{"formula": "3C-SiC", "sg": "F-43m", "case": "I on C's site, charge +3", "xc": "HSE", "remark": "from a small supercell, whose images affect the defect strongly", "radial distance R of the 4 nearest Si atoms from I [Å]": 2.38, "force constant k of the I–Si stretch (4 nearest Si atoms) [eV/Å²]": 11.2}